DFT results

V_O–F complex near the a-Al2O3/a-SiO2 interface, at a depth of 2.1 Å in amorphous Al2O3 from interface 1 | HSE (remark: one site in one model; this method missed its lab check) | isotropic 27Al hyperfine splitting constant of the atom bearing the most spin density, in the 0 charge state: 760.3 MHz